First-principles data

1. Zn2 cluster adsorbed on clean RuAl(110), unreacted with the surface: DFT (PBEsol) (remark: the same calculation in r2SCAN+rVV10 missed its lab check) relative energy of the upright or heaped isomer with respect to the flat-lying isomer 1.61 eV
2. Ni cluster of 3 atoms on β-Si3N4(10-10) carrying 4.5 NH2/nm² and 4.5 NH/nm², unreacted with the surface: r2SCAN+rVV10 (remark: this method missed its lab check; may include a change of the surface itself; an atom lies within the surface; the flat form isn't level) relative energy of the upright or heaped isomer with respect to the flat-lying isomer 0.16 eV
3. a 5-atom Ta cluster on monolayer MoSe2, unreacted with the surface: DFT (PBEsol) (remark: the same calculation in r2SCAN+rVV10 missed its lab check; a larger cell may hold a lower, longer shape; rests on an intact structure that is metastable against reacting with the surface; the flat form isn't level) relative energy of the upright or heaped isomer with respect to the flat-lying isomer -1.93 eV
4. adsorbed Pd 5-mer on clean rutile-type TiO2(110), unreacted with the surface: r2SCAN+rVV10 (remark: this method missed its lab check; depends on the slab's thickness) relative energy of the upright or heaped isomer with respect to the flat-lying isomer -1.06 eV
5. a 2-atom Re cluster on monolayer h-BN, unreacted with the surface: rev-vdW-DF2 (remark: the same calculation in r2SCAN+rVV10 missed its lab check; the flat form may be barely stable, or a saddle) relative energy of the upright or heaped isomer with respect to the flat-lying isomer -0.32 eV
6. 6-atom Zn cluster on α-SiO2(101) (cristobalite) with a surface F density of 4.9 nm⁻², unreacted with the surface: DFT (PBEsol) (remark: the same calculation in r2SCAN+rVV10 missed its lab check; a larger cell may hold a lower, longer shape; the flat form isn't level) relative energy of the upright or heaped isomer with respect to the flat-lying isomer -0.47 eV
7. Re2 cluster on Ag(111), unreacted with the surface: RPBE (remark: the same calculation in r2SCAN+rVV10 missed its lab check) relative energy of the upright or heaped isomer with respect to the flat-lying isomer 0.65 eV
8. cluster of 4 Fe atoms on a single layer of 1T-HfS2, unreacted with the surface: rev-vdW-DF2 (remark: the same calculation in r2SCAN+rVV10 missed its lab check) relative energy of the upright or heaped isomer with respect to the flat-lying isomer 1.10 eV
9. 6-atom Nb cluster on hydroxylated monoclinic HfO2(-111), with 2.3 terminal OH and 2.3 bridging OH per nm², unreacted with the surface: HSE06+D3(BJ)//r2SCAN+rVV10 (remark: the same calculation in r2SCAN+rVV10 missed its lab check; rests on an intact structure that is metastable against reacting with the surface; the program warned about an electronic state; the flat form isn't level) relative energy of the upright or heaped isomer with respect to the flat-lying isomer -1.15 eV